{"compound": "full-Heusler Co2MnGa(110) surface", "system": "6.0 Å film", "method": "PBEsol", "density of states within about 0.2 eV of the Fermi level [states/eV per atom]": 0.961, "spin polarisation near the Fermi level [%]": 5.86, "largest spin moment on one atom [μB]": 3.201}
{"compound": "Eu2PI", "space_group": "R-3m", "system": "(11-20) surface, 8.5 Å film", "method": "PBEsol", "mean distance to the nearest neighbour [Å]": 2.912, "distance between the film's outermost nuclei [Å]": 6.608, "shortest distance between two atoms [Å]": 2.793}
{"compound": "orthorhombic Ge1 Sb1 Y2(001) surface", "space_group": "Cmcm, no. 63", "system": "4.1 Å film", "method": "r²SCAN", "electron affinity [eV]": 3.13}
{"compound": "triclinic Cu2 La1 Ni1(001) surface", "space_group": "P-1, no. 2", "system": "6.0 Å film", "method": "r2SCAN+rVV10", "work function [eV]": 4.24}